At the DFT (r2SCAN) level, an O atom (neighbours Ga at 1.86 Å (which has 4 O), In at 2.08 Å (4 O), In at 2.12 Å (5 O); 2.5 Å from the defect) at an O vacancy (charge +1; the missing O was bonded to 1 In and 2 Zn; nearest metals Zn at 2.0 Å, In at 2.2 Å, Zn at 2.9 Å, Ga at 3.1 Å and Ga at 3.3 Å) in low-density a-InGaZnO₄ model with ρ = 5.24 g·cm⁻³ (remark: a learned potential made the glass; it may ionize in a larger cell; this form is never the stable one in HSE06) shows a net s spin on the atom (in its PAW sphere) of 0.012 electrons and a net p spin on the atom (in its PAW sphere) of 0.028 electrons.